HSE06 gives Ru substituting for Zr (Ru_Zr) in monoclinic zirconia [P2₁/c] (charge 0, spin 1, about C1 symmetry, nucleus: Zr with 7 O at 2.05 to 2.26 Å, 3.17 Å from the atom with the most spin) (remark: not checked against measurements) an e²qQ/h (⁹¹Zr) of -22.4 MHz and a quadrupole asymmetry parameter of 0.70. DD-PBE0 on HSE06 geometries predicts that a pair made of W substituting for Hf and Mg substituting for Hf (W_Hf–Mg_Hf) in HZO [Pc] (polar orthorhombic phase, Hf and Zr in alternate (001) planes, charge -2, spin 1, about C1 symmetry, nucleus: Zr with 7 O at 2.07 to 2.31 Å, 3.4 Å from the atom with the most spin) (remark: not checked against measurements) has an e²qQ/h (⁹¹Zr) of -20.7 MHz.